First-principles data

Calculations on wurtzite BeO (P63mc) (at 3 GPa) with TASK yield a hole effective mass (harmonic mean over directions) of 0.833 m₀.
With PBEsol, we obtain for ZrSiC2 (R3m) a hole effective mass (harmonic mean over directions) of 0.796 m₀.
With PBE, we obtain for tetragonal rutile tin(IV) oxide a hole effective mass (harmonic mean over directions) of 1.455 m₀.
Calculations on ZnTe (F-43m) (+3% uniaxial strain along [111]) with PBE+D3 yield a hole effective mass (harmonic mean over directions) of 0.185 m₀, an energy relative to the unstrained structure of 5.945 meV/atom and a uniaxial stress (tension positive) of 2.316 GPa. In the lab, unstrained ZnTe (zincblende, F-43m) shows a hole mass of 0.68 m_e (300 K).
With mBJ, we obtain for NaNCO (R3m) ((0001) biaxial strain, ε = +1.5%) a hole effective mass (harmonic mean over directions) of 3.229 m₀.
Calculations on CaWO4 (calcium wolframate) (I41/amd) with r2SCAN (remark: doubtful) yield a hole effective mass (harmonic mean over directions) of 6.353 m₀.
Calculations on alpha-Zr2N2S ((0001) biaxial strain, ε = +1%) with WC yield a hole effective mass (harmonic mean over directions) of 0.424 m₀.
With LDA, we obtain for HfPtSi (F-43m) a hole effective mass (harmonic mean over directions) of 0.448 m₀, a Hill shear modulus of 72.77 GPa, an E_VRH of 192.9 GPa, a C11 of 256.6 GPa and a C12 of 148.5 GPa.
With PBE, we obtain for RbAg3Br4 (Pm-3m) a hole effective mass (harmonic mean over directions) of 0.787 m₀, a Hill shear modulus of 8.57 GPa, an E_VRH of 23.21 GPa, a maximum phonon frequency at Γ (simulation cell) of 189.3 cm-1, an isotropic Poisson ratio (VRH) of 0.354 and a longitudinal wave speed cL in a polycrystal of 2.703 km/s.
With r2SCAN, we obtain for GaAl2N3 (I4/mmm) (-0.75% biaxial strain in the (100) plane) a hole effective mass (harmonic mean over directions) of 0.724 m₀, an energy relative to the unstrained structure of 2.092 meV/atom and a ⟨σ∥⟩ (tension positive) of -5.150 GPa.
Calculations on ordered Sc0.75Al0.25N (I4/mmm) ((001) biaxial strain, ε = +1%) with optB88-vdW yield a hole effective mass (harmonic mean over directions) of 0.350 m₀.
With rSCAN, we obtain for ordered In0.25Al0.75Sb (R3m) a hole effective mass (harmonic mean over directions) of 0.176 m₀.
Calculations on CaMg2Sb2 (P-3m1) with PBEsol+D3(BJ) yield a hole effective mass (harmonic mean over directions) of 0.212 m₀.
Calculations on BaAlGeH (P3m1) (+2% biaxial strain parallel to (0001), zero out-of-plane strain) with LDA (VWN) (remark: doubtful) yield a hole effective mass (harmonic mean over directions) of 0.534 m₀.
With GLLB-SC, we obtain for antifluorite dirubidium selenide (+2.4% biaxial strain parallel to (001), zero out-of-plane strain) (remark: doubtful) a hole effective mass (harmonic mean over directions) of 3.521 m₀.
With PBE, we obtain for rutile germanium(IV) oxide (pressurized to 3 GPa) a hole effective mass (harmonic mean over directions) of 1.313 m₀.
Calculations on ringwoodite (dimagnesium silicate) (pressurized to 5 GPa) with PBEsol (remark: doubtful) yield a hole effective mass (harmonic mean over directions) of 2.971 m₀.
Calculations on cubic BaF2 (Fm-3m) with PBE (remark: doubtful) yield a hole effective mass (harmonic mean over directions) of 3.966 m₀.
Calculations on akimotoite (magnesium metasilicate) (R-3) (pressurized to 12 GPa) with PBE (remark: doubtful) yield a hole effective mass (harmonic mean over directions) of 2.334 m₀.
Calculations on ordered Ba0.25Sr0.75F2 (Pm-3m) with GLLB-SC yield a hole effective mass (harmonic mean over directions) of 2.775 m₀.
With PBEsol, we obtain for ordered In0.5Al0.5P (P3m1) (+1.6% biaxial strain parallel to (0001), zero out-of-plane strain) a hole effective mass (harmonic mean over directions) of 0.283 m₀, an energy relative to the unstrained structure of 6.396 meV/atom and a ⟨σ∥⟩ (tension positive) of 2.721 GPa.
With LDA, we obtain for ordered Mg0.5Zn0.5O (P3m1) (ε_[0001] = +4.5%, uniaxial) (remark: doubtful) a hole effective mass (harmonic mean over directions) of 0.755 m₀.
With r2SCAN, we obtain for AlBN2 (P-4m2) (sheared by +4.5% between the [001] and [100] axes) a hole effective mass (harmonic mean over directions) of 1.214 m₀, an energy relative to the unstrained structure of 11.22 meV/atom and a τ of 9.928 GPa.
With PBEsol, we obtain for AlB2N2P (I-4m2) (ε_[100] = -2.4%, uniaxial) a hole effective mass (harmonic mean over directions) of 0.338 m₀, an energy relative to the unstrained structure of 7.468 meV/atom and a uniaxial stress (tension positive) of -10.81 GPa.
Calculations on HfSiC2 (P-4m2) with LAK (remark: doubtful: the gap is so narrow that the bands may be inverted) yield a hole effective mass (harmonic mean over directions) of 0.806 m₀.
With LDA, we obtain for tetragonal barium dioxide (I4/mmm) (pressurized to 5 GPa) a hole effective mass (harmonic mean over directions) of 2.837 m₀.
With PBEsol, we obtain for In3GaP4 (P-4m2) a hole effective mass (harmonic mean over directions) of 0.137 m₀, a Hill shear modulus of 35.82 GPa, an E_VRH of 91.89 GPa, a C11 of 125.1 GPa and a C12 of 30.52 GPa.
With PBE, we obtain for AlBAs2 (R3m) a hole effective mass (harmonic mean over directions) of 0.201 m₀.
Calculations on GaAlN2 (R3m) with PBEsol yield a hole effective mass (harmonic mean over directions) of 0.499 m₀, a Hill shear modulus of 111.2 GPa, an E_VRH of 280.4 GPa, a C11 of 381.4 GPa and a C12 of 120.2 GPa.
With LDA, we obtain for zinc-blende cadmium(II) selenide (F-43m) a hole effective mass (harmonic mean over directions) of 0.137 m₀. In the lab, CdSe (P63mc) shows a hole mass of 0.6 m_e.
With PBE, we obtain for wurtzite ZnO (P63mc) (+1% biaxial strain in the (0001) plane) a hole effective mass (harmonic mean over directions) of 0.391 m₀, an energy relative to the unstrained structure of 1.567 meV/atom and a ⟨σ∥⟩ (tension positive) of 2.128 GPa. When unstrained ZnO (P63mc) is measured, the hole mass is 0.59 m_e (overall value).
Calculations on layered lithium cobalt dioxide (pressurized to 15 GPa) with PBEsol (remark: doubtful) yield a hole effective mass (harmonic mean over directions) of 3.022 m₀.